We ran DFT (r2SCAN) on Ta2Si (tantalum silicide) in I4/mcm (pressurized to 8 GPa) and found that its resistivity times mean free path, ρλ (along c) is 15.02 10⁻¹⁶ Ω m².
When delta-WC is calculated with rVV10, the resistivity times mean free path, ρλ (along c) is 30.23 10⁻¹⁶ Ω m².
When CaPd2Si2 (calcium palladium silicide) in I4/mmm is calculated with DFT (PBEsol), the resistivity times mean free path, ρλ (along c) is 11.71 10⁻¹⁶ Ω m².
We ran DFT (r2SCAN) on MoNb2N3 in P-6m2 and found that its resistivity times mean free path, ρλ (along c) is 16.62 10⁻¹⁶ Ω m².
We ran DFT (PBEsol) on intermetallic Hf2Ni in I4/mcm and found that its resistivity times mean free path, ρλ (along c) is 19.33 10⁻¹⁶ Ω m².
We ran DFT (PBEsol) on YPd2Si2 in I4/mmm and found that its resistivity times mean free path, ρλ (along c) is 7.465 10⁻¹⁶ Ω m².
We ran DFT (r2SCAN) on VZr2CN2 in P3m1 (using the Ti2VCN2 cell parameters) and found that its resistivity times mean free path, ρλ (along c) is 10.51 10⁻¹⁶ Ω m².
When Pt2Al3 in P-3m1 is calculated with DFT (PBEsol), the resistivity times mean free path, ρλ (along c) is 27.33 10⁻¹⁶ Ω m².
We ran DFT (PBEsol) on Mo2Zr Laves phase (+2.4% equibiaxial strain in (001), other strain components zero) and found that its resistivity times mean free path, ρλ (along c) is 12.35 10⁻¹⁶ Ω m², its energy relative to the unstrained cell is 27.06 meV/atom and its mean in-plane stress, positive in tension is 9.528 GPa.
When CoNiSi4 (cobalt nickel silicide) in P4/mmm is calculated with DFT (r2SCAN), the resistivity times mean free path, ρλ (along c) is 15.87 10⁻¹⁶ Ω m².
We ran DFT (r2SCAN) on intermetallic Mo3Ru2Al in P4/mmm (using the Ta3Ru2Al cell parameters) and found that its resistivity times mean free path, ρλ (along c) is 40.64 10⁻¹⁶ Ω m².
We ran DFT (PBEsol) on TaWSi4 in P4/mmm and found that its resistivity times mean free path, ρλ (along c) is 65.78 10⁻¹⁶ Ω m².